Calculated properties

At the r²SCAN with HSE06's shift level, amorphous hafnium aluminum oxynitride (Al/(Hf+Al) = 0.38, N/(N+O) = 0.22) (remark: a learned potential made the glass) shows a theoretical Tauc bandgap E_g of 4.08 eV and a refractive index at 633 nm of 2.107.

According to r²SCAN, amorphous Si80B12Al8 oxynitride with 78% N (remark: a learned potential made the glass) has a dielectric constant κ (static) of 7.92.

According to r²SCAN, amorphous Fe56Co20B16Ta8 (remark: a learned potential made the glass) has a mass density of 8.836 g/cc, an average atomic coordination of 12.2, an average nearest-neighbor bond length of 2.515 angstrom and a formation energy of 0.0259 eV atom⁻¹.

According to HSE, amorphous Ge25As24Si10S41 (remark: a learned potential made the glass) has a theoretical electronic band gap ignoring tail states of 2.25 eV.

According to r²SCAN+D3, amorphous Ge15Te85 (remark: a learned potential made the glass) has a formation energy of 0.0873 eV atom⁻¹.

At the r²SCAN level, amorphous Al42Y25Si20B13 oxide (remark: a learned potential made the glass) shows a dielectric constant κ (static) of 8.55.

According to r²SCAN, a-Sb0.46Se0.54 (remark: a learned potential made the glass) has a dielectric constant κ (static) of 28.4.

At the r²SCAN level, a-Hf0.71Y0.18Zr0.11O1.91 (remark: a learned potential made the glass) shows a dielectric constant κ (static) of 21.3.

According to r²SCAN, amorphous hafnium aluminum silicon oxynitride (Al/(Hf+Al+Si) = 0.17, Si/(Hf+Al+Si) = 0.15, N/(N+O) = 0.5) (remark: a learned potential made the glass) has a dielectric constant κ (static) of 18.4.

According to r²SCAN with HSE06's shift, amorphous C80B20 at 3.182 g/cm³ (remark: a learned potential made the glass; this method failed a lab check: refractive index) has a refractive index at 633 nm of 3.110.

According to r²SCAN, a-Ge0.1Sb0.07Te0.7S0.13 (remark: a learned potential made the glass) has a dielectric constant κ (static) of 32.0.

At the r²SCAN level, a-Hf0.61Nb0.39O2.195 (remark: a learned potential made the glass) shows a dielectric constant κ (static) of 21.7.